Computed values

RhCl(PF3)2 on Rh(211) with 11.2 preadsorbed B atoms per nm², 1.78 nm² cell; r2SCAN+rVV10//rev-vdW-DF2 (remark: the same calculation in rev-vdW-DF2 missed its lab check on clean surfaces; the surface itself rearranges; a bond is so stretched that an adsorbate may be little more than its pieces; it may split as it lands; an adsorbed state may be short-lived; the clean surface was searched harder than the layer; the slab's lower magnetic state isn't used); change in E_ads with respect to the pristine surface (positive = less strongly bound) 0.22 eV
HfO2:Ca (Pca2₁, 6.25% cation-site substitution, 3.12% of O sites vacant for charge balance), (111) film at -2% biaxial strain, one quasi-random Hf30Ca2O62 cell, uniform polarization reversal with the polar and spacer layers swapping roles; r2SCAN+rVV10; average displacement of the anions with respect to the cations 0.540 Å; anion effective charge Z_eff averaged over its displacement -1.96 e
amorphous In-Ga oxide (In:Ga = 1:2), O atom (bonded to 3 Ga; 3.93 Å from the defect) at an O vacancy holding one H (charge -1; as H on metal; the missing O was bonded to 1 In and 3 Ga; nearest metals Ga at 1.4 Å, Ga at 2.0 Å, Ga at 2.3 Å, In at 3.1 Å and Ga at 3.3 Å); LAK on r2SCAN geometries (remark: such values missed their lab check; a learned potential made the glass; metals trap two of the electrons, and in HSE06 such forms are almost never as stable as charge +1); C_Q(¹⁷O) 3.09 MHz
amorphous indium gallium zinc oxide with an atomic ratio of In:Ga:Zn = 1:4:1, O atom (bonded to 2 Ga and 1 Zn; 3.60 Å from the defect) at interstitial H (charge +1; as a hydroxyl; nearest metals Ga at 2.3 Å, In at 2.5 Å, In at 2.5 Å, Ga at 2.6 Å and Ga at 2.8 Å); LAK on r2SCAN geometries (remark: such values missed their lab check; a learned potential made the glass); C_Q(¹⁷O) 5.13 MHz
bare Si(001)-2×1, band of the scissor of SiH2 bonded to Cl and Ge (one mode per cell) at the reacting site after the step SiH3Cl(g) → SiH2Cl* + H* (at neighbouring atoms of two dimers in one row (bare Si and bare Ge)), 2.4 nm² cell; DFT (PBEsol) (remark: the product may have lower forms); ω_harm 880 cm-1
substitutional Mg on the Co site at the coincidence-site interface of Si-terminated CoSi2(111) and elemental Ru(0001), one solute atom per 0.86 nm², matched at 7:13 surface cells, rotated by 5.2°, Ru strained by 2% and 2%; DFT (PBEsol) (remark: not checked against measurements; an idealized interface, with no sites tried inside the Ru); segregation energy from its most stable form, off the lattice sites beside an empty Co site, in bulk CoSi2 (negative if bound) (most stable site) -2.46 eV
transition state for the gas-phase addition reaction MoOCl4 + HF → Mo(OH)Cl4F, singlet path; ωB97X-D3(BJ); H···F separation in the bond undergoing cleavage 1.29 Å; Mayer bond order of the breaking H–F bond 0.32; length of the forming Mo–F bond 2.12 Å; BO_Mayer(Mo–F) of the forming bond 0.52; length of the forming H–O bond 1.12 Å; BO_Mayer(H–O) of the forming bond 0.60
IrO2 (space group P42/mnm), interstitial Rh (Rh_{i}) diffusion; r2SCAN meta-GGA; Bader charge on Rh at the saddle point 0.91 e; Rh magnetic moment at the saddle point 0.99 Bohr magnetons; transition-state relaxation volume 13.0 Å³; shortest Rh-O interatomic distance at the saddle point 2.01 Å; shortest Rh-Ir interatomic distance at the saddle point 2.45 Å
gaseous VCl3(NHtBu), name: (tert-butylamido)trichlorovanadium; ωB97M-V//ωB97X-D3(BJ); weight of V-centered 3d orbitals in the vertical-ionization hole orbital 76 %; weight of Cl-centered 3p orbitals in the vertical-ionization hole orbital 18 %; root-mean-square orbital radius r_rms of the electron removed by vertical ionization 1.3 Å
HfO2:Sc (Pca2₁, 6.25% cation-site substitution, 1.56% of O sites vacant for charge balance), (111) film at -3% biaxial strain, one quasi-random Hf30Sc2O63 cell, uniform polarization reversal through the tetragonal structure; r2SCAN meta-GGA (remark: the same calculation in r2SCAN+rVV10 missed its lab check; real films switch at far lower fields); intrinsic Ec from the steepest slope of the path (forward) 10.3 MV/cm; intrinsic coercive field from the maximum slope of the switching path, backward 12.3 MV/cm
gas-phase reaction Cu[MeC(NMe)2] + Cl → Cu(CH3NC(CH2)NCH3) + HCl, Me-amd: N,N'-dimethylacetamidinate; PW6B95-D3(BJ)//ωB97X-D3(BJ) (remark: the same calculation in ωB97M-V missed its lab check on transition metals' reaction enthalpies); enthalpy change from reactants to products at 298 K -30.4 kJ mol⁻¹
*H2O → *OH + *H on C6H6*-precovered Mo(321), 1.2 C6H6* nm⁻², 1.67 nm² cell; optB88-vdW//rev-vdW-DF2 (remark: the same calculation in rev-vdW-DF2 missed its lab check on clean surfaces' barriers); Ea from the adsorbed reactant 0.50 eV; reverse barrier height, Eb,rev, from products at infinite separation on the surface 2.16 eV
SiH(NMe2)3 adsorbed on a free monolayer of WSe2, coverage 0.66 per nm², intact; r2SCAN+rVV10; deformation energy of the substrate 0.00 eV; ΔE_def of the adsorbate 0.02 eV; interaction energy of the strained adsorbate and surface in the distortion/interaction analysis -0.62 eV; non-local dispersion part of the adsorption energy -0.50 eV
m-HfO2, Li_{i}–C_{O} center, charge 0, spin 1/2, on the O site with 4 Hf at a mean 2.20 Å, about C1 symmetry, nucleus: O with 4 Hf at 2.12 to 2.28 Å, 2.72 Å from the atom with the most spin; HSE06 hybrid DFT; net p-electron spin within the atom's projector augmented-wave sphere 0.018 electrons
uncovered (111) face of aluminum, band of the Al-Cl stretch of Cl bonded to Al and Mo (3 modes per cell) at the reacting site after the step MoOCl4 → MoOCl3* + Cl*, 1.1 nm² cell; r2SCAN+rVV10 (remark: not checked against measurements; the product may have lower forms); IIR per cell (E ⊥ surface) 13 km/mol
the reaction SiHCl3* → SiCl3* + H* on Si-terminated PtSi(011) (axes b < a < c) precovered with 15.8 Si per nm², 1.58 nm² cell; optB88-vdW//rev-vdW-DF2 (remark: the same calculation in rev-vdW-DF2 missed its lab check on clean surfaces' barriers; the saddle has no imaginary mode on a rigid slab; the search may have missed a lower arrangement of the layer); Ea from the adsorbed reactant 0.72 eV; transition-state energy referenced to the vapour-phase reactant 0.19 eV